Simulation summary

Compound	Space group	Case	Functional	Remark	Result
tetragonal BaNi2As2	I4/mmm, No. 139	-	DFT-PBE	-	formation enthalpy -0.7 eV per atom
MoSTe	-	two-dimensional structure, two layers, turned 180°, S over a hollow	HSEsol	doubtful	electron affinity 3.3 eV